| Crystal | Symmetry | Functional | K0 [GPa] |
|---|---|---|---|
| Sc3Hf2TaB12 | No. 191 | DFT (r2SCAN) | 233 |
| Co4Be16Al3 | No. 215 | DFT (r2SCAN) | 141 |
| InSnAsSe | No. 156 | r2SCAN+rVV10 | 27 |
| K2TlBi3 | P-3m1 | r2SCAN+rVV10 | 20 |
| Ni2GaAs | No. 31 | DFT-PBEsol | 150 |
| W4Al3B4 | No. 71 | r2SCAN+rVV10 | 261 |
| ScVC2 | No. 62 | DFT (r2SCAN) | 210 |
| Y3Cu3O8 | No. 4 | r2SCAN+U | 128 |